We ran r²SCAN on Cr2AlNa3S6 (C2/m) and found that its energy above the hull (EAH) is 10 meV atom⁻¹, its cohesive energy is 3.94 eV atom⁻¹ and its ρ is 3.04 g/cm^3.
When OsNdSi3 (I4mm) is calculated with r²SCAN, the CIELAB lightness is 78, the a* value is -1, the b* is -1 and the C* is 2.
We ran r²SCAN+U on Y2TiVO6 (P21/c) and found that its Pugh ratio (K/G) is 2.05, its longitudinal acoustic velocity is 7.55 km s⁻¹, its v_t is 4.11 km s⁻¹, its average elastic wave velocity v_m is 4.58 km s⁻¹, its Debye temp. is 605 K and its glass limit of κ_lat is 1.7 W/m-K.
When PtCuSr3O6 (C2/c) is calculated with r²SCAN with spin–orbit coupling, the local orbital moment on Cu with [1 0 −0.09] as the spin quantisation axis is 0.020 μB and the local orbital moment on Cu with [0.07 0 1] as the spin quantisation axis is 0.021 μB.
We ran r²SCAN with spin–orbit coupling on ZnPbP2O7 (P21/c) and found that its SOC-induced valence-band spin splitting is 0.00 meV, its coefficient α of the SOC-induced valence-band spin splitting is 0.00 eV Å, its conduction-band spin splitting is 0.00 meV and its spin-splitting coefficient α for conduction electrons is 0.00 eV Å.
When Pt6MnTi (P63/mmc) is calculated with r²SCAN, the average QTAIM atomic volume of Ti is 8.8 Å³, the average QTAIM atomic volume of Mn is 9.5 Å³ and the average QTAIM atomic volume of Pt is 17.0 Å³.
When LiAgMgCl4 (Imma) is calculated with r²SCAN, the average QTAIM atomic volume of Li is 3.8 Å³, the average QTAIM atomic volume of Ag is 23.5 Å³, the average QTAIM atomic volume of Mg is 5.6 Å³ and the average QTAIM atomic volume of Cl is 30.3 Å³.
We ran r²SCAN on TaZn16 (Cmcm) and found that its worst-axis resistivity scaling figure of merit ρ_0 × λ is 35.4 ×10⁻¹⁶ Ω m².